Task: estimate the PW6B95-D3(BJ)//ωB97X-D3(BJ) result for the reaction of Zn(CH<sub>3</sub>)<sub>2</sub> with HI to form Zn(CH<sub>3</sub>)I and CH<sub>4</sub> in the gas phase (remark: the same calculation in ωB97M-V missed its lab check on activation energies).
Answer: enthalpy of activation at 298 K (singlet pathway, from separated reactants) 25.9 kJ/mol